PET-OMat-S (machine-learned potential) gives NbMo₄Si (niobium molybdenum silicide) in Amm2, No. 38 a transverse speed of sound in a polycrystal of 2.321 km/s and an elastic Debye temperature of 312.8 K. PBEsol predicts that GdTi2Mn3 in P4/mmm (remark: not the ground state) has a transverse speed of sound in a polycrystal of 2.478 km/s and an elastic Debye temperature of 336.5 K. PBEsol gives Fe₃Al₂Sn intermetallic in P-3m1, No. 164 a transverse speed of sound in a polycrystal of 3.696 km/s and an elastic Debye temperature of 527.4 K. PET-OMAD-S (machine-learned potential) predicts that Zr₃SeS₂ in R32, No. 155 has a transverse speed of sound in a polycrystal of 3.716 km/s and an elastic Debye temperature of 467.6 K. PBEsol predicts that Sc₂TiN (scandium titanium nitride) in Immm, No. 71 has a transverse speed of sound in a polycrystal of 3.686 km/s and an elastic Debye temperature of 480.9 K. HSE06 predicts that Sc₂NiAs (scandium nickel arsenide) in Amm2, No. 38 has a transverse speed of sound in a polycrystal of 3.606 km/s and an elastic Debye temperature of 457.5 K. PBEsol predicts that HgPb₂ICl₃ in Cm, No. 8 has a transverse speed of sound in a polycrystal of 0.884 km/s and an elastic Debye temperature of 89.42 K. BLYP predicts that Li₂GeS₃ in Imm2, No. 44 has a transverse speed of sound in a polycrystal of 2.649 km/s and an elastic Debye temperature of 315.6 K. PBEsol gives Mg₂RuIn₂Ga intermetallic in C2/m, No. 12 a transverse speed of sound in a polycrystal of 2.566 km/s and an elastic Debye temperature of 317.9 K. PBEsol gives In₂Al₄P₃As₃ in P3m1, No. 156 a transverse speed of sound in a polycrystal of 3.051 km/s and an elastic Debye temperature of 354.9 K. HSE06 predicts that Ru₃Zn intermetallic in Pmmm, No. 47 has a transverse speed of sound in a polycrystal of 3.386 km/s and an elastic Debye temperature of 474.3 K. SevenNet-0 (machine-learned potential) gives BeCu₂SnSe₃S in P1, No. 1 a transverse speed of sound in a polycrystal of 2.007 km/s and an elastic Debye temperature of 242.9 K. PBEsol predicts that La₂VAsO₈ in I-4m2, No. 119 has a transverse speed of sound in a polycrystal of 2.694 km/s and an elastic Debye temperature of 366.4 K. PET-OMAD-S (machine-learned potential) predicts that NiRhSi₄ (nickel rhodium silicide) in P4/mmm, No. 123 has a transverse speed of sound in a polycrystal of 3.157 km/s and an elastic Debye temperature of 439.2 K. PBEsol predicts that HfSn2GeO8 in P2/m has a transverse speed of sound in a polycrystal of 3.675 km/s and an elastic Debye temperature of 540.4 K. PBEsol gives Ag2CuPS4 in I-4 (remark: doubtful: two programs disagree under PBEsol) a transverse speed of sound in a polycrystal of 1.840 km/s and an elastic Debye temperature of 231.4 K.